Computed values

Formula & Case & Theory & Remark & Result \\
\hline
AlN(0001), with OH on three in four of the top Al atoms and H2O on the rest & recoil ejection of Al(OH) from the surface, kick along the outward normal to the group Al(OH) as a whole, which has 3 Al-N bonds to the surface and whose Al lies 2.28 Å below the highest atom, 1.00 nm² cell at 0 K, one trajectory after a recoil of 12.62 eV & r2SCAN molecular dynamics & may be off, as the trajectory didn't conserve energy well & gain in potential energy (at 120.03 fs) 10.51 eV; gain in potential energy (at 150.03 fs) 11.08 eV; gain in potential energy (at 181.53 fs) 10.08 eV \\
bare Cu(110) & ordered monolayer of the carboxylic acid C11H5F17O2 (R-COOH → RCOO* + ½ H2, R = 1H,1H,2H,2H-perfluorodecyl) & BEEF-vdW on rev-vdW-DF2 geometries & this kind of calculation missed its lab check & packing density with the lowest energy per molecule (out of 2.79, 3.19 and 3.72) 3.72 molecules/nm² \\
reaction MoOCl$_{4}$* + Si* → MoOCl$_{3}$* + SiCl* on Mo(321) precovered with 5.4 Si per nm² & surface cell area 1.11 nm² & RPBE//rev-vdW-DF2 & only an estimate, as no saddle converged; the clean surface's value is doubtful & energy of the transition state less that on the clean surface, both relative to the gas 3.15 eV \\
HfCp2Me2 adsorbed on bare θ-TaN(0001), ending in Ta & molecular adsorbate, areal density 1.12 nm⁻² & rev-vdW-DF2 & the same calculation in r2SCAN+rVV10 missed its lab check; partly dissociated, with a bond stretched by over 18%; the surface is metastable, as it has a lower form; at best metastable, as a reacted form is lower in r2SCAN+rVV10 & adsorption energy (negative if bound) -3.01 eV \\